When rhombohedral CaPd2Pt in R-3m is calculated with r²SCAN, the field gradient Vzz (Pd) is -6.16 ×10²¹ V/m², the field gradient's asymmetry (Pd) is 0.39, the quadrupole coupling size (Pd) is 98.3 MHz and the highest NQR line (Pd) is 28.7 MHz.